Calculated properties

Task: estimate the LAK on r2SCAN geometries result for a Ga atom (bonded to 4 O at 1.80 to 1.90 Å) (the higher in coupling of 2 such) in a-InGaZnO (In:Ga:Zn = 2:3:1) (sample 1, generated by quenching, no defect introduced) (remark: such values missed their lab check; a learned potential made the glass).
Answer: ⁷¹Ga quadrupolar coupling constant C_Q -17.7 MHz